1. Si at the Σ11 symmetric tilt grain boundary of bcc Mo with boundary plane (332) and tilt axis [1-10], area per solute atom of 0.93 nm²: DFT (PBEsol) (remark: the same calculation in r2SCAN missed its lab check) energy change on moving the solute from a substitutional site in bulk Mo to the most stable segregation site -0.51 eV